Calculated properties

Formula; System; Theory; Remark; q_Bader of the reacting W atom at the transition state [e]; q_Bader of the reacting Mo atom at the transition state [e]; q_Bader of the reacting N atom at the transition state [e]
clean (110) facet of W; "reaction Mo(NMe2)4 → Mo(NMe2)3* + NMe2* (Mo(NMe2)4 = tetrakis(dimethylamido)molybdenum) at a full inhibitor layer of bis(dimethylamino)dimethylsilane (bound by SiMe2(NMe2)2 → SiC4H12N* + C2H6N*; 1.3 per nm²), 1.48 nm² cell"; r2SCAN+rVV10; the inhibitors move aside, over an unknown barrier; 0.12; 1.71; -1.15